Crystal & Symmetry & Method & Remark & Highest zone-center phonon frequency [cm-1] \\
\hline
Cd₂MgS₃ & Cmc2₁, no. 36 & r2SCAN+D3(BJ) & without LO-TO splitting & 352 \\
Lu₄N₂SSn & P-6m2, no. 187 & PBEsol & without LO-TO splitting & 437 \\
AuY₃Zn₂ & P-3m1, no. 164 & PBEsol & without LO-TO splitting & 164 \\
BaSrSi & F-43m & LDA & without LO-TO splitting & 173 \\